crystal & symmetry & case & method & work function [eV] \\
\hline
ordered W0.75Mo0.25C & No. 187 & (11-20) slab, t_film = 5.8 Å & HSE06 & 4.60 \\